DFT results

Compound & Space group & Method & Remark & Mixing enthalpy with respect to Pm-3m BaTaO3 and Pm-3m CaTaO3 [meV/atom] \\
\hline
BaCaO6Ta2 & Fm-3m & PBE & doubtful: it includes the strain energy of another functional's geometry & 10.13 \\